Computed values

With SevenNet-l3i5 (machine-learned potential), we obtain for ordered Na0.25Li0.75BO2 in P1 a K0 of 51 GPa.
With SevenNet-l3i5 (machine-learned potential), we obtain for GaCuSSe in Cc a K0 of 67 GPa.
Calculations on yttrium scandium indium nitride (YScInN3) in Pmmm with MACE-MPA-0 (machine-learned potential) yield a K0 of 176 GPa.
Calculations on Pb4SOSeTe in P2/m with MACE-MPA-0 (machine-learned potential) yield a K0 of 36 GPa.
Calculations on strontium aluminum oxide (Sr4Al6O13) in I-43m with rigid-ion Morse (force field) yield a K0 of 78 GPa.
Calculations on LaSc intermetallic in P4/mmm with r²SCAN yield a K0 of 36 GPa.
Calculations on MgCdHgTe3 in Imm2 with PBEsol yield a K0 of 40 GPa.
With PBEsol, we obtain for ordered In0.5Ga0.5N in P3m1 a K0 of 155 GPa.
When MgSiO3 (perovskite, Pnma) is measured, the bulk modulus is 245 GPa (single crystal, 295 K, aggregate value from single-crystal moduli, Brillouin scattering). With PBEsol, we obtain for MgSiO3 in R3c a K0 of 233 GPa.
Calculations on ordered Ta0.5Nb0.5C in P4/mmm with PBE yield a K0 of 313 GPa.
Calculations on barium calcium fluoride (Ba2CaF6) in P-3m1 with PET-MAD-S 1.6 (machine-learned potential) yield a K0 of 65 GPa.
Calculations on ordered Sn0.5Ge0.25Si0.25O2 in Imm2 with r²SCAN yield a K0 of 225 GPa.